Computed values

Ca2AgIn5 [I4/mmm], neutral interstitial hydrogen atom (H_i), simulation box of 32 atoms; r2SCAN; maximum atomic displacement in the host lattice 2.064 angstrom
Co3CuAl4 [P4/mmm], neutral Cu-on-Al antisite (8-fold site), 32-atom cell; MS-B86bl; density of electronic states g(E) within roughly 0.4 eV on either side of the Fermi level 0.368 states/eV per atom
Y3Co7Ni2 [C2/m], neutral nickel vacancy (V_Ni), simulation box of 36 atoms; PBEsol (remark: doubtful: it relaxed to a cell whose proportions differ from the given one's by over 8%); density of electronic states g(E) within roughly 0.4 eV on either side of the Fermi level 1.225 states/eV per atom; electron spin polarization in an energy window around EF -48.66 %; total spin moment per cell 22.81 μ_B; highest spin magnetic moment among all atomic sites 1.282 μ_B
LiNbO3-type zinc metatitanate; RPA@r2SCAN (remark: doubtful: it includes the strain energy of another functional's geometry); formation energy from the elements -2.6 eV/atom [experiment: ZnTiO3 (R-3): formation enthalpy -309.1 kcal/mol (298 K)]
SrSbO2Cl (010) [P21/m], 8.3 Å thick film; r2SCAN+rVV10; IP 5.6 eV
BaPtN [P42/mmc], neutral interstitial oxygen atom (O_i), simulation box of 24 atoms; PBEsol; density of electronic states g(E) within roughly 0.4 eV on either side of the Fermi level 0.322 states/eV per atom
Ti2Au3 [P4/nmm], (100) surface, 6.7 Å film; PBEsol; surface energy γ 2.1 J/m2
MoCr2 [P63/mmc], neutral chromium on the molybdenum site (Cr_Mo), supercell of 36 atoms, under chromium-rich conditions; MACE-MPA-0 (machine-learned potential); defect formation enthalpy ΔHf 0.8 eV